Calculations on RhCo₆ (C2/m) with TM (remark: doubtful: it includes the strain energy of another functional's geometry) yield a ΔHf of 0.05 eV/atom.
With LDA, we obtain for Mg₂Hf₄CN (P-3m1) (remark: doubtful: it includes the strain energy of another functional's geometry) a ΔHf of -0.84 eV/atom.
Calculations on WMoSSe₃ (P2₁/m) (at 0.5 GPa) with rev-vdW-DF2 yield a theoretical band-gap energy of 0.79 eV.
Calculations on PbCrF6 (I4/mmm) (on the lattice of PbMoF6) with PBEsol yield a K0 of 37 GPa.
With r²SCAN, we obtain for Sr₂ScInTe₄ (P2/m) an average of the 6 shortest interatomic distances from the Sc site of 3.044 Å.
With r²SCAN, we obtain for MnPtCu2 (I4/mmm) (spins up-up-down) a density of states within about 0.4 eV of the Fermi energy of 0.368 states/eV per atom, a spin polarization near the Fermi level of -4.94 %, a max. atomic spin moment ms of 4.032 μ_B and a ΔE vs. the calculation with initially parallel spins of 77.78 meV per Mn atom.
With PBEsol, we obtain for K2NiF4-type calcium orthogermanate a theoretical direct band gap of 3.746 eV.
With HSE06, we obtain for In₂AgAu₃Sn₃ (P3m1) an average volume per atom of 23.7 Å³/atom.
Calculations on NaSeO₄ (P-1) with DD-r2SCANH yield a theoretical direct band gap of 8.141 eV and a median energy of optical excitations of 14.60 eV.
With SevenNet-0 (machine-learned potential), we obtain for ZnPtF₆ (P-31c) a ΔHf of -1.66 eV/atom.
With r2SCAN+rVV10, we obtain for HfRuGa₂ (Cmcm) a density of states within about 0.2 eV of the Fermi energy of 0.652 states/eV per atom.
Calculations on Ir₂RhCo₄Ni (P4/mmm) with vdW-DF-C09 yield a density of states within about 0.2 eV of the Fermi energy of 1.602 states/eV per atom, a spin polarization near the Fermi level of -7.55 % and a max. atomic spin moment ms of 0.827 μ_B.
Calculations on Bi2YInO6 (Pc) (+2.4% biaxial strain in the (001) plane) with HSE06 yield a theoretical band-gap energy of 4.13 eV.
Calculations on MnGeO2 (Cmc21) (-2% biaxial strain in the (010) plane) with LDA+U yield a max. atomic spin moment ms of 4.563 μ_B.
With MACE-MPA-0 (machine-learned potential), we obtain for LaY5IrSe2 (Amm2) a ΔHf of -0.91 eV/atom.
Calculations on V₅Ga₄ (I4/mmm) (ε_biax = +2.25% in the (001) plane) with rMS-RPBEl yield a theoretical band-gap energy of 0.00 eV.